DFT results

An ordered monolayer of the thiol C11H22S (R-SH → RS* + ½ H2, R = undec-10-enyl) on clean nickel (111) surface (4.81 molecules per nm², 1 per cell) was studied in r2SCAN+rVV10 on rev-vdW-DF2 geometries (remark: not checked against measurements; uncertain by about 0.2 μB), where its change in the ferromagnetic slab's spin magnetic moment on monolayer formation equals -0.6 μB per molecule.

An ordered monolayer of the amine C10H6F17N (R-NH2 → RNH2*, R = 1H,1H,2H,2H-perfluorodecyl) on clean cobalt (0001) surface (3.17 molecules per nm², 1 per cell) was studied in r2SCAN+rVV10 on rev-vdW-DF2 geometries (remark: not checked against measurements; uncertain by about 0.2 μB), where its change in the ferromagnetic slab's spin magnetic moment on monolayer formation equals 0.0 μB per molecule.